Formula, Symmetry, System, Functional, Remark, Substitutional energy [eV]
rock-salt cadmium monosulfide, -, "indium atom occupying a cadmium lattice site (In_Cd), 1/16 substitution", DFT-LDA, doubtful, -0.4
MoTaS2Se2, "R3m, #160", "antimony atom occupying a selenium lattice site (Sb_Se) (next to 3 Mo), 1/8 substitution", PBE+D3(BJ), -, 1.6
rock-salt NaF, Fm-3m, "Ag substituting for Na, 1 in 16", DFT (PBEsol), -, 3.8
ZnHgSeTe, "R3m, #160", "gallium atom occupying a zinc lattice site (Ga_Zn), 1/7 substitution", DFT (PBE), -, 0.6